DFT results

According to r²SCAN on r²SCAN+rVV10 geometries, intact adsorbed CO on hydroxyl-covered monoclinic HfO$_{2}$(001) with a bridging OH density of 7.6 × 10¹⁴ cm⁻² (surface coverage 0.95 nm⁻²) has a change in vacuum level on adsorption (after minus before) of -0.26 eV.